{"compound": "Rh4Pt5Zn", "space_group": "P4/mmm", "system": "(101) surface, 8.1 Å film", "method": "DFT-PBEsol", "E_vac − EF [eV]": 5.02}
{"compound": "NbAlC", "space_group": "P4/nmm", "system": "(110) surface, 11.1 Å film", "method": "BLYP", "remark": "doubtful: it includes the strain energy of another functional's geometry", "surface energy γ [J/m²]": 0.70}
{"compound": "rubidium magnesium silver telluride (RbMgAgTe2)", "system": "(100)-oriented film, t ≈ 9 Å, outermost Te atoms replaced with S", "method": "PBEsol+D3", "electron affinity χ [eV]": 2.88}
{"compound": "titanium nickel silicide (TiNi2Si2)", "space_group": "P4/nmm, No. 129", "system": "(1 0 0) slab, thickness t = 7.1 Å", "method": "MACE-MPA-0 (machine-learned potential)", "surface energy γ [J/m²]": 1.95}